Relaxed structures from a DFT study of the aqueous cleavage of the Zn-O bond of Zn(OH)(H2O)2-OZn(OH)(H2O)2 (a cluster model of an oxide of In, Ga, Zn or Sn, such as IGZO or ITO) by H2SO4; 3 further explicit waters, its parts already together

They can include metastable forms and fragments. Learned potentials proposed many of the starting structures.

An intermediate (18 H, 14 O, 1 S and 2 Zn atoms, singlet), relaxed in B3LYP-D4 in a continuum of water:
35
pbc="F F F"
O -1.721 -0.818 0.575
Zn 0.127 -0.246 1.562
O -1.169 1.365 2.382
O 1.193 -1.756 0.72
O 0.899 1.191 0.341
Zn 0.842 0.843 -1.59
O 1.619 0.287 3.124
O 2.294 -0.681 -1.326
O 2.089 1.802 -2.95
O -0.568 2.388 -1.953
S -1.901 2.426 -1.249
O -2.464 1.036 -1.272
O -1.694 2.85 0.16
O -2.791 3.356 -1.954
O -0.501 -0.463 -2.478
O -0.473 -2.72 -1
O -0.664 -1.457 3.238
H -2.029 -0.113 -0.047
H -1.975 0.999 2.778
H -1.474 1.893 1.602
H 1.638 2.297 -3.655
H 1.71 -2.28 1.347
H 2.321 0.822 2.719
H 1.954 -1.178 -0.494
H 2.314 -1.334 -2.041
H 2.742 1.237 -3.396
H 0.429 2.025 0.485
H -1.532 -1.594 0.007
H -0.481 -1.359 -2.051
H -1.365 -0.066 -2.215
H 2.077 -0.484 3.496
H -0.446 -3.667 -1.199
H 0.245 -2.521 -0.312
H -1.266 -2.146 2.912
H 0.02 -1.936 3.733

An intermediate (18 H, 14 O, 1 S and 2 Zn atoms, singlet), relaxed in B3LYP-D4 in a continuum of water:
35
pbc="F F F"
O 2.13 2.266 2.235
Zn 0.636 0.817 1.499
O -3.39 -1.567 -3.122
O 1.799 0.769 -0.287
O -0.745 -0.524 0.853
Zn -0.573 -1.253 -0.944
O -0.328 1.085 3.451
O 1.308 -1.697 -1.135
O 1.84 -0.649 2.455
O -1.22 -0.054 -2.432
S -1.115 1.47 -2.471
O -1.671 1.916 -3.75
O -1.892 2.007 -1.326
O 0.312 1.839 -2.331
O -1.868 -2.809 -1.309
O -0.52 2.511 0.891
O 2.156 -2.873 1.03
H 2.594 2.714 1.51
H -3.349 -1.912 -4.027
H -2.688 -0.876 -3.071
H 2.732 -0.319 2.643
H 1.569 -1.998 -2.017
H -0.594 2.002 3.627
H 1.799 -0.169 -0.637
H 1.319 1.268 -0.993
H 1.966 -1.505 1.949
H -1.642 -0.221 1.048
H 1.758 2.98 2.777
H -2.548 -2.51 -1.977
H -2.361 -3.117 -0.531
H 0.239 0.836 4.198
H -1.03 2.347 0.049
H 0.025 3.294 0.722
H 1.834 -2.51 0.145
H 1.516 -3.556 1.279

The products' complex (18 H, 14 O, 1 S and 2 Zn atoms, singlet), relaxed in B3LYP-D4 in a continuum of water:
35
pbc="F F F"
O -2.427 -3.429 -0.083
Zn 2.003 0.369 0.504
O 1.947 2.211 -0.457
O 2.297 -1.119 -0.68
O 0.912 0.257 2.087
Zn -1.482 -1.49 -0.286
O -0.635 -1.71 1.616
O 0.156 -2.363 -1.234
O -2.523 -1.324 -2.187
O -0.655 0.408 -0.645
S -1.443 1.626 -1.05
O -2.456 1.909 -0.005
O -0.5 2.763 -1.175
O -2.104 1.351 -2.348
O 3.702 3.45 1.382
O 3.92 0.748 1.349
O -3.216 -0.581 0.684
H -2.654 -3.659 0.833
H 1.016 2.457 -0.749
H 2.487 2.218 -1.265
H -2.483 -0.358 -2.405
H 1.041 -1.868 -1.026
H -1.312 -1.737 2.308
H 2.752 -0.84 -1.487
H 0.292 -3.283 -0.964
H -3.467 -1.539 -2.124
H 0.359 1.047 2.167
H -3.258 -3.516 -0.578
H 3.304 3.813 2.188
H 2.951 3.299 0.77
H -0.027 -0.903 1.845
H 3.999 1.731 1.462
H 4.657 0.488 0.773
H -3.101 0.392 0.526
H -4.052 -0.815 0.252

The products' complex (18 H, 14 O, 1 S and 2 Zn atoms, singlet), relaxed in B3LYP-D4 in a continuum of water:
35
pbc="F F F"
O 1.098 2.703 0.436
Zn 2.062 0.801 -0.125
O 1.447 1.099 -1.951
O 3.227 -0.983 -0.352
O 1.336 0.162 1.71
Zn -1.726 0.064 -0.064
O -1.131 1.106 -1.809
O -0.91 1.332 1.259
O -2.257 -1.236 1.681
O -0.03 -1.139 -0.529
S 0.185 -2.539 -0.036
O 1.485 -3.022 -0.553
O 0.214 -2.49 1.456
O -0.93 -3.392 -0.505
O -3.661 1.054 -0.051
O 3.902 1.759 0.287
O -2.822 -1.479 -1.187
H 0.915 3.212 -0.368
H 1.684 0.348 -2.513
H -0.103 1.117 -1.886
H -1.44 -1.764 1.839
H 2.652 -1.786 -0.475
H -1.407 2.035 -1.805
H 3.804 -0.951 -1.131
H -1.501 1.563 1.988
H -2.95 -1.888 1.493
H 0.411 0.591 1.708
H 0.202 2.351 0.753
H -4.412 0.441 -0.107
H -3.82 1.579 0.75
H 1.139 -0.798 1.742
H 4.577 1.188 0.689
H 3.829 2.531 0.871
H -2.818 -1.292 -2.139
H -2.251 -2.277 -1.074

The reactants' complex (18 H, 14 O, 1 S and 2 Zn atoms, singlet), relaxed in B3LYP-D4 in a continuum of water:
35
pbc="F F F"
O -1.354 -1.242 1.4
Zn 0.454 -0.339 1.759
O -0.059 0.601 3.481
O 1.697 -1.813 1.575
O 0.855 1.006 0.391
Zn 1.491 0.331 -1.365
O 0.118 -1.064 -1.98
O 2.91 -0.97 -0.523
O 0.481 1.918 -2.408
O -2.295 0.089 -1.775
S -2.691 1.195 -0.864
O -3.882 1.888 -1.372
O -2.98 0.618 0.495
O -1.55 2.154 -0.723
O 2.994 0.724 -2.769
O 0.089 -3.069 -0.149
O -2.209 1.928 2.758
H -2.008 -0.606 0.988
H -0.886 1.145 3.285
H 0.608 1.226 3.809
H -0.363 2.079 -1.904
H 2.149 -2.11 2.377
H 0.116 -1.856 -1.383
H 2.54 -1.378 0.334
H 3.147 -1.713 -1.1
H 0.217 1.69 -3.313
H 0.042 1.518 0.211
H -1.196 -1.971 0.764
H 3.905 0.56 -2.475
H 2.992 1.615 -3.155
H -0.788 -0.658 -1.896
H 0.153 -4.024 -0.297
H 0.78 -2.827 0.527
H -2.522 1.496 1.923
H -2.954 1.863 3.375

The reactants' complex (18 H, 14 O, 1 S and 2 Zn atoms, singlet), relaxed in B3LYP-D4 in a continuum of water:
35
pbc="F F F"
O 2.211 2.184 -0.582
Zn 1.806 0.052 -0.239
O -0.149 -2.382 -1.932
O 3.868 0.063 0.278
O 0.498 0.535 1.187
Zn -1.109 -0.584 1.418
O -1.897 -0.855 -0.483
O 1.759 -1.95 -0.209
O -0.064 -2.397 1.495
O -1.578 3.915 -2.011
S -1.478 2.825 -1.032
O -2.696 2.77 -0.174
O -1.352 1.507 -1.744
O -0.284 3.012 -0.153
O 0.916 0.166 -2.149
O -2.563 0.943 1.725
O -1.853 -1.21 3.296
H 2.552 2.356 -1.473
H 0.646 -2.427 -1.32
H -0.209 -3.226 -2.402
H -0.584 -3.163 1.209
H 0.723 -2.314 0.834
H -1.357 -1.498 -1.008
H 4.371 -0.73 0.029
H 2.616 -2.388 -0.115
H 4.383 0.819 -0.049
H 0.192 1.438 0.981
H 1.313 2.609 -0.549
H 0.121 0.759 -2.063
H 0.538 -0.715 -2.357
H -1.791 0.009 -0.961
H -2.43 1.42 2.558
H -2.624 1.649 1.015
H -2.793 -1.043 3.472
H -1.701 -2.145 3.508
